First-principles data

With TASK, we obtain for Ga_i near the a-HfO2/a-In3GaZn2O8 interface (3.5 Å into the amorphous HfO2 from interface 1, bonded to 5 O at charge +3, bonded to 1 Hf + 3 O at charge +1) (remark: one site in one model; one charge is only metastable; not converged with the cell's size; the same calculation in HSE06 missed its lab check) an ε(+3/+2) − E_VBM, a-In3GaZn2O8 of 2.69 eV and an ε(+3/+1) − E_VBM, a-In3GaZn2O8 of 2.20 eV.

Calculations on the ligand transfer O* + BBr3 → O-BBr2* + Br*, which hands Br to a top Al atom (originally bonded to 3 O) on bare amorphous Al2O3 (1.11 nm² cell) with rev-vdW-DF2//r²SCAN+rVV10 (remark: not checked against measurements; one patch of a glass that a learned potential made) yield a binding energy of the reactant on the surface before reaction (negative if bound) of -2.12 eV and an energy change from the separated reactants to the product of -2.74 eV.

Calculations on an N atom (in C6H18N3Ti; bonded to 2 C and Ti, and to Ir of the surface; one of 2 alike) of the adsorbed product of the step Ti(NMe2)4 → Ti(NMe2)3* + NMe2* on clean (111) surface of iridium (surface concentration Γ = 0.98 nm⁻²) with PBEsol ΔSCF on r²SCAN+rVV10 geometries (remark: not checked against measurements; the product may have lower forms) yield a N 1s BE shift vs. N bonded to 2 C and Ti in Ti(NMe2)4(g) (adsorbate-free surface WF added) of 1.41 eV.

With rev-vdW-DF2, we obtain for an adsorbed layer of AlCl on Al-terminated Ni2Al3(10-11) (1.21 nm² surface supercell) (remark: at best metastable in rev-vdW-DF2) an electron work function at a surface coverage of 10.8 nm⁻² of 4.92 eV and an average QTAIM (Bader) charge per adsorbate at 10.8 nm⁻² of -0.20 e.

With ωB97X-D3(BJ), we obtain for the transition state of the gas-phase protolysis TaH2Br3 + H2 → TaH3Br2 + HBr (singlet path) a length of the breaking Ta–Br bond of 2.89 Å, a bond order (Mayer) of the Ta–Br bond undergoing cleavage of 0.36, a H–H distance of the bond being broken of 1.63 Å, a Mayer bond order of the breaking H-H bond of 0.04, a bond-forming Ta···H distance of 1.77 Å and a Mayer bond order of the incipient Ta···H bond of 0.88.

Calculations on the second intermediate in the aqueous cleavage of the Si-N bond of Si(NHSiH3)(OH)2-NHSiH3 (a cluster model of silicon nitride) by H3PO4 with H3O⁺ (3 further explicit waters, etchant at 1 mol/L, its parts already together, associative path; at this point: adduct) with B3LYP-D4/C-PCM yield a Si–N distance to the leaving group of 2.010 Å.

With r²SCAN+rVV10, we obtain for the band of the skeletal bend at O bonded to C and two Ru (mixed with the Ru-C stretch of CH2 bonded to O and Ru; one mode per cell) at the reacting site after the step OMe* → H2C=O* + H* (earlier: OMe is adsorbed alone) on clean (0001) surface of ruthenium (1.0 nm² supercell) (remark: such values missed their lab check in r2SCAN+rVV10; the product may have lower forms) a harmonic vibrational frequency of 501 1/cm and a harmonic vibrational frequency upon H-to-D isotopic substitution of 457 1/cm.

With PBEsol on HSE06 geometries, we obtain for magnesium incorporated on the silicon sublattice adjacent to gallium incorporated on the silicon sublattice in 4H-silicon carbide (4H polytype, charge -1, spin 1, on the hexagonal site of Si and the quasi-cubic site of Si, about C1 symmetry, nucleus: C with 2 Si at 1.81 to 1.82 Å, 1 Ga at 1.98 Å and 1 Mg at 2.11 Å, with the most spin) (remark: the ground state is unsure) an isotropic HFCC for ¹³C of 15.3 MHz, a b(¹³C) (where A∥ = a + 2b) of 19.9 MHz and a local spin population from Voronoi analysis of 0.448 electrons.

Calculations on an O vacancy with added 2 F near the interface of amorphous Al2O3 on β-Ga2O3(-201) (1.1 Å into the β-Ga2O3 from interface 1) with TASK (remark: one site in one model; includes a wider rearrangement of the stack; involves a charge at which the stack's own anions bond to each other; the same calculation in HSE06 missed its lab check) yield a charge transition level (CTL) +2/0 with the β-Ga2O3 VBM set to zero of 1.23 eV.

Calculations on gaseous Fe(acac)2 (name: bis(acetylacetonato)iron) with G0W0@ωB97X-D3(BJ)//ωB97X-D3(BJ) (remark: not checked against measurements) yield an E_B of occupied level 37 (numbered from the HOMO, degenerate levels grouped) of 23.8 eV, an E_B of occupied level 38 (numbered from the HOMO, degenerate levels grouped) of 24.5 eV and an E_B of occupied level 39 (numbered from the HOMO, degenerate levels grouped) of 31.3 eV.

With DFT (r2SCAN), we obtain for an O atom (bonded to 3 Ga; 3.87 Å from the defect) at interstitial H (charge +1; as a hydroxyl; nearest metals Ga at 2.5 Å, Ga at 2.6 Å, In at 2.7 Å, Ga at 3.2 Å and Ga at 3.4 Å) in amorphous In-Ga oxide (In:Ga = 1:5) (remark: such values missed their lab check; a learned potential made the glass; includes a lasting rearrangement of the glass) a ¹⁷O quadrupole coupling constant (C_Q) of 6.41 MHz and an electric field gradient asymmetry parameter of 0.12.

Calculations on carbon-substituted ZrO2 in the antipolar orthorhombic Pbca structure (1.56% of anion sites substituted, compensating vacancies on 1.56% of oxygen sites) (relaxed lattice, Zr32CO62 simulation cell) with r²SCAN+rVV10 (remark: not checked against measurements) yield a shortest pseudocubic lattice parameter of 5.039 Å, a pseudocubic lattice parameter b_pc, with a_pc ≤ b_pc ≤ c_pc of 5.107 Å and a longest pseudocubic lattice parameter of 5.262 Å.